{"formula": "TiN", "sg": "Fm-3m, cubic", "case": "vacancy-mediated migration of Co, on the Ti sublattice, in a pair with one Ti vacancy", "xc": "RPBE on r2SCAN geometries", "remark": "the same calculation in r2SCAN missed its lab check", "E_a for diffusion at constant c_v [eV]": 2.72}
{"formula": "Cl in place of one Ir atom 4.4 Å below the Al/Ir-terminated IrAl(110) surface", "xc": "r2SCAN+rVV10 on rescaled rev-vdW-DF2 geometries", "remark": "the same calculation in rev-vdW-DF2 missed its lab check on pure metals", "formation energy of substitutional Cl on the Ir site relative to HCl(g) − 1/2 H2(g) and Ir(s) [eV]": 5.88}
{"formula": "4H polytype of SiC (P6₃mc) in which arsenic occupies 1.56% of the carbon sites (7.6×10²⁰ dopants per cm³)", "case": "periodic array of neutral dopants, site beside 4 Si (hexagonal), at the undoped r2SCAN lattice, site symmetry 3m", "xc": "r2SCAN", "remark": "the same calculation in HSE06 missed its lab check; another form is close in energy, and other methods may prefer it", "change in the electron optical mass on including SOC (rigid bands of the undoped host filled with as many electrons) [%]": 0.0}
{"formula": "CH2 adsorbed on OH-terminated amorphous Al2O3 (7.2 OH nm⁻²)", "case": "coverage 0.90 per nm², reacted: CH3 (with H from the surface, on O)", "xc": "ωB97M-V//r2SCAN+rVV10", "remark": "not checked against measurements; one small patch, and a learned potential made the glass; the surface is metastable, as it has a lower form; other products may be lower", "reactive adsorption energy relative to the gas-phase molecule (negative = exothermic) [eV]": -4.11}